{"compound": "Br in place of one Ni atom 4.0 Å below the Ni/Si-terminated NiSi(111) surface", "system": "axes b < a < c", "method": "r²SCAN+rVV10 on rescaled rev-vdW-DF2 geometries", "remark": "the same calculation in rev-vdW-DF2 missed its lab check on pure metals; metastable, as a structure with a displaced host atom lies over 1 eV lower", "energy to replace nickel with bromine, using ferromagnetic solid nickel and gas-phase HBr minus ½ H2 as reservoirs [eV]": 5.75}